Calculated properties

According to r2SCAN, F6NaOsRb (space group P312) has a μ_0M_s of 0.14 T.